Calculated properties

formula, symmetry, system, functional, remark, result
natively oxidised molybdenum (modelled by amorphous MoO₃ with 4.1 OH per square nanometre) against amorphous SiO₂ with 4.1 OH per square nanometre, -, "initial uptake of MoOCl4 with no inhibitor, partial pressure of the precursor: 10 Pa", transition-state theory on r2SCAN+rVV10 (no better than guessing on published processes), "this method missed its lab check on sticking probabilities; first steps on ideal surfaces, not a film's selectivity; one patch of a glass that a learned potential made; the limits are for a further step that takes 1 s or no time; the slab has a lower form; this approach missed its lab check on selectivity; uptake on oxidised Mo is rough", "lower-bound log₁₀ uptake-rate ratio, oxidised Mo/SiO₂, at 250 °C -7.8; lower-bound log₁₀ uptake-rate ratio, oxidised Mo/SiO₂, at 400 °C -9.2; lower-bound log₁₀ uptake-rate ratio, oxidised Mo/SiO₂, at 550 °C -9.8; upper limit of the base-10 logarithm of the uptake rate on oxidised molybdenum relative to SiO₂ at 250 °C -1.9; upper limit of the base-10 logarithm of the uptake rate on oxidised molybdenum relative to SiO₂ at 400 °C -1.6; upper limit of the base-10 logarithm of the uptake rate on oxidised molybdenum relative to SiO₂ at 550 °C -1.2"
"dissociative electron ionisation of an isolated Zn(CF₃)₂ molecule into Zn(CF₃)⁺, neutral CF₃ and 2 outgoing electrons", -, -, B2GP-PLYP-D3(BJ)//ωB97X-D3(BJ), not checked against measurements, thermodynamic energy threshold E_thr at 0 K 11.19 eV
non-crystalline Ga-Zn oxide of metal composition Ga:Zn = 1:1, -, "O atom (bonded to 3 Ga and 1 Zn; to 2 Ga and 1 Zn without the defect; 2.18 Å from the defect) at an O vacancy (charge +2; the missing O was bonded to 2 Ga and 1 Zn; nearest metals Ga at 1.9 Å, Ga at 2.0 Å, Zn at 2.2 Å, Zn at 3.1 Å and Ga at 3.2 Å)", r²SCAN, such values missed their lab check; a learned potential made the glass, ¹⁷O quadrupolar coupling constant C_Q -3.33 MHz; EFG asymmetry parameter η 0.47
diamond cubic Si, Fd-3m, "interstitial Fe next to interstitial H, net spin 3 μB at charge +2 and 2 μB at charge +1, in a metastable form at charge +2", HSE, "such barriers missed their lab check, and real ones can be far lower", "non-radiative electron-capture barrier by Marcus theory, starting from charge state +2 0.80 eV; classical hole trapping barrier from configuration-coordinate potential energy curves, defect charge +1 before capture 0.01 eV; Marcus hole-capture barrier, q = +1 0.02 eV"
the reaction SiClOH* → OH* + SiCl* on Si-terminated hexagonal MoSi2(10-11), -, -, harmonic transition-state theory on rev-vdW-DF2, this method missed its lab check on barriers, "log10 k_fwd (s⁻¹) at 200 °C 10.4; log10 k_fwd (s⁻¹) at 300 °C 10.9; log10 k_fwd (s⁻¹) at 400 °C 11.2; log₁₀(k_−1/s⁻¹), reverse step, per site with θ = 1 for each reacting adsorbate, T = 300 °C 8.7"
F on O's site in amorphous Ga-Zn oxide (Ga:Zn = 2:1), -, "at an O site originally bonded to Ga at 1.80 Å, Ga at 1.84 Å, Zn at 2.13 Å", DD-PBE0, "a learned potential made the glass; not checked against measurements; one site in one model; the ion has left its site, so it's more like an interstitial near a neutral vacancy", trap depth E_c − E_t (+1/−1) 0.39 eV
cubic CoSi₂ (cobalt disilicide), "Fm3̄m, #225", "Mn_Co defect, rich conditions defined by equilibrium with the elemental solids or by vacancy formation energies falling to zero, other intermetallic or compound phases disregarded", r²SCAN, not checked against measurements, "defect formation energy of dissolved Mn, Co-rich chemical potentials, bulk Mn reference 1.37 eV; defect formation energy of dissolved Mn, Si-rich chemical potentials, bulk Mn reference 0.14 eV"
Zn diffusion in bulk fcc Al, -, -, r²SCAN, this method missed its lab check, relative stability of substitutional Zn (energy above the lowest-energy Zn state there) 0.00 eV; energy of the Zn–vacancy pair on the Al lattice sites above the Zn ground-state configuration there 0.69 eV
amorphous InGaZnO4 (cooled at 270 K/ps), -, "O atom (bonded to 2 In, 1 Ga and 1 Zn at 1.92 to 2.24 Å), defect-free, quenched sample 7", HSE06 on r2SCAN geometries, such values missed their lab check; a learned potential made the glass, ¹⁷O quadrupolar coupling constant C_Q 1.95 MHz
W⁺ + PH₃ + 2e⁻ product channel in the electron ionization of gas-phase W(PH₃), -, -, ωB97M-V//ωB97X-D3(BJ), not checked against measurements; a ground state's spin is unsure; the neutral has a lower form, thermodynamic energy threshold E_thr at 0 K 8.55 eV
Mo(110) slab with a p(2×1) array of O adatoms in threefold-coordinated hollows (½ monolayer), -, "C atom (bonded to O and 2 C) of intact adsorbed acetone, adsorbed at an areal density of 0.89/nm²", r2SCAN ΔSCF on r2SCAN+rVV10 geometries, not checked against measurements, "core-level C 1s binding-energy shift (relative to C bonded to O and 2 C in gaseous acetone, after adding the adsorbate-free surface's work function) -3.02 eV; initial-state part of the C 1s shift (relative to C bonded to O and 2 C in gaseous acetone, after adding the adsorbate-free surface's work function) 2.45 eV; final-state (screening) part of the C 1s shift (relative to C bonded to O and 2 C in gaseous acetone, after adding the adsorbate-free surface's work function) -5.47 eV"
cubic AuCu₃, "Pm3̄m, #221", "1/6[112̄](111) slip, cut at d = 2.22 Å, normal strain ε_⊥ = +3% (tension positive), with the work term of the constant normal stress included", LDA on r2SCAN geometries, not checked against measurements, "unstable stacking fault energy γ_usf with relaxation only normal to the slip plane 177 mJ/m²; γ-surface energy at the full slip vector, atoms relaxed only perpendicular to the slip plane 160 mJ/m²"
reaction Ti(CH3NCH2)(N(CH3)2)2(Cp)* → Ti(N(CH3)2)2(Cp)* + CH3NCH2* on N/Ti-terminated TiN(100), -, -, harmonic transition-state theory on optB88-vdW//rev-vdW-DF2, the same calculation in rev-vdW-DF2 missed its lab check on barriers, "log10 k_fwd (s⁻¹) at 200 °C -2.7; log10 k_fwd (s⁻¹) at 300 °C 0.2; log10 k_fwd (s⁻¹) at 400 °C 2.2; log₁₀(k_−1/s⁻¹), reverse step, per site with θ = 1 for each reacting adsorbate, T = 300 °C -2.1"
the gas-phase dissociation WH2F2 → WHF2 + H, -, -, B2GP-PLYP-D3(BJ)//ωB97X-D3(BJ), not checked against measurements; a ground state's spin is unsure, bond dissociation energy at 0 K 2.93 eV
(101̄1) twin interface in WC with the WC-type structure, -, -, r²SCAN, not checked against measurements, W_sep 5.95 J m⁻²
hexagonal La₂O₃ with a bare (0001) surface, -, "surface O atom (bonded to 2 La, and to Hf of the adsorbate; 1.1 Å above the adsorbate-free surface's top heavy atom) beside the adsorbed product of the step Hf(NMe2)4 → Hf(NMe2)3* + NMe2*, adsorbed at an areal density of 0.83/nm²", r2SCAN ΔSCF on r2SCAN+rVV10 geometries, "its lab check passed, but had no case like this; the product may have lower forms; a little less sure, as it converged slowly", O 1s core-electron binding energy (CEBE) from the adsorbate-free substrate's vacuum level on a scale anchored to one measured line 533.32 eV
"amorphous Si₃N₄ film surface with NH₂ and NH site densities of 4.3 and 4.3 nm⁻², respectively", -, "reaction N-H* + Ru(EtCp)(dmpd) → N-Ru(dmpd)* + EtCpH (Ru(EtCp)(dmpd) = (2,4-dimethylpentadienyl)(ethylcyclopentadienyl)ruthenium) at a full inhibitor layer of acetylacetone (enol) (bound by Hacac + NH2* → C5H7O2* + NH3; 3.4 per nm²), less one molecule per cell,, 10 Pa gas pressure, 1.16 nm² cell", transition-state theory on optB88-vdW//r2SCAN+rVV10, not checked against measurements; a spectator ligand has slipped on or left its metal; crowded by its periodic images; its edge-sharing tetrahedra may be unusually reactive; one patch of a glass that a learned potential made; the slab has a lower form; with estimated vibrations, "log10 of the net turnover frequency in s⁻¹ at 150 °C, neglecting competing reactions -28.6; log10 of the net turnover frequency in s⁻¹ at 250 °C, neglecting competing reactions -23.6; log10 of the net turnover frequency in s⁻¹ at 350 °C, neglecting competing reactions -20.2"
"P42/nmc tetragonal HfO₂, Be on 3.12% of cation sites, compensating O vacancies on 1.56% of O sites", -, "on a (111) polar-phase template at +2% epitaxial strain, in its own energetically favored orientation, one Hf₃₁BeO₆₃ quasirandom configuration", r²SCAN, "not checked against measurements; the tetragonal cell is distorted, and is tetragonal only on average", minimum pseudocubic lattice parameter 5.066 Å; intermediate-length cell edge in the pseudocubic setting 5.120 Å; maximum pseudocubic lattice parameter 5.200 Å
displacement of one H₂O from [Y(HO₂)(H₂O)₆]²⁺(aq) by HO₂⁻(aq) to form [Y(HO₂)₂(H₂O)₅]⁺(aq), -, "ligand, in any protonation state: peroxide", r2SCAN-D4/SMD//B3LYP-D4 with no outer waters, the same calculation in ωB97M-V/SMD missed its lab check; the method's mean absolute error on like measurements is 8.8 log units, log10 K_assoc at T = 25 °C 10.9
amorphous SiO₂ with 4.1 OH/nm², -, "reaction O-H* + (O)2MoCl3* → (O)3MoCl2* + HCl (later ligand exchange; following O-H* + MoCl5 → O-MoCl4* + HCl and then O-H* + O-MoCl4* → (O)2MoCl3* + HCl; the grafted Mo is bonded to two O of the surface), 1.45 nm² surface cell", transition-state theory on rev-vdW-DF2//r2SCAN+rVV10, r2SCAN+rVV10 missed its lab check on barriers; one patch of a glass that a learned potential made; the products lie above the transition state, "log k (base 10, s⁻¹), 100 °C 3.4; log k (base 10, s⁻¹), 200 °C 5.1; log k (base 10, s⁻¹), 300 °C 6.2; log k (base 10, s⁻¹), 400 °C 7.0"
hydrogenated amorphous silicon carbon nitride (SiCN:H) with 39 at.% H (model composition Si₃₆N₂₂C₂₈H₅₄), -, "reaction Si-N + H2 → Si-H + H-N of one molecule with one Si-N bond, lowest value found among bonds of this type", rev-vdW-DF2 on r2SCAN+rVV10 geometries, the same calculation in r2SCAN+rVV10 missed its lab check on reaction energies; the glass is a bond-switching model, "energy change on reaction, starting from the free gas and the gas-free glass (negative when favoured) -0.67 eV"
α-quartz germanium dioxide, -, "Vac_O defect, charge +1, spin 1/2, about C1 symmetry, nucleus: Ge with 4 O at 1.70 to 1.92 Å, part of the defect, 4.39 Å from the atom with the most spin", r2SCAN on HSE06 geometries, this charge is never the stable one, nuclear quadrupole coupling constant C_Q of ⁷³Ge -60.9 MHz; atomic spin population (Voronoi partitioning) 0.002 electrons
planar-constrained hexagonal h-GaN with 12.5% of the cations replaced by Ca and 12.5% by Hf, -, "fully relaxed, single Ga₃₆Ca₆Hf₆N₄₈ SQS", r2SCAN+rVV10, -, volume per cation site 24.04 Å3; unit-cell c/a ratio 1.358
cubic indium oxide, -, "Be_In defect, on In bonded to 6 O at 2.19 Å on average, magnetization 2 μB per cell at charge +1 and 1 μB per cell at charge 0", r²SCAN, the same atoms are lower as another defect; this method missed its lab check, trap level E_t − E_v (+1/0) 0.26 eV; trap depth E_c − E_t (+1/0) 1.41 eV